DFT results

[PBEsol ΔSCF on r2SCAN+rVV10 geometries] α-cristobalite SiO2(101) with 4.9 single silanols per nm², Cl atom (in Cl2HfO; bonded to Hf; accepting an H bond from O; one of 2 alike) of the adsorbed product of the step O-HfCl3* + O → O-HfOCl2* + Cl (earlier: HfCl4 binds at O-H and loses Cl as HCl), coverage 0.61 per nm² (remark: not checked against measurements; the product may have lower forms): ΔBE(Cl 2p3/2) vs. Cl bonded to Hf in HfCl₄(g) = -1.11 eV